Computed values

- K2AlInSb2 (space group P21/m), 4 + 4 superlattice: HSE06 average bond length from In to its 4 closest atoms 2.913 Å, average bond length from Al to its 4 closest atoms 2.774 Å
- In₂Ga₂P₂AsSb (space group C2), superlattice, 1/1 stacking: HSE06 average bond length from In to its 4 closest atoms 2.617 Å, average bond length from Ga to its 4 closest atoms 2.485 Å